- Li2MgCdSb2 (space group P-4m2): PBEsol enthalpy of formation -0.46 eV atom⁻¹
- MgGeTeO6 (space group P312, trigonal): PBEsol enthalpy of formation -1.75 eV atom⁻¹
- La2Zn2Cu (space group C2/m, monoclinic): r2SCAN enthalpy of formation -0.29 eV atom⁻¹
- MoRhCoCu (space group F-43m): MACE-MPA-0 (machine-learned potential) (remark: not the ground state) enthalpy of formation 0.09 eV atom⁻¹
- Hf2ZrNbO8 (space group C2/m): SevenNet-l3i5 (machine-learned potential) enthalpy of formation -3.15 eV atom⁻¹
- PtAu4 (space group Immm): vdW-DF-cx enthalpy of formation 0.04 eV atom⁻¹
- Pt5Ag4 (space group I4/m, tetragonal): r2SCAN enthalpy of formation -0.01 eV atom⁻¹
- zirconium monogermanide (ZrGe) (space group P63/mmc, hexagonal): PBEsol enthalpy of formation -0.61 eV atom⁻¹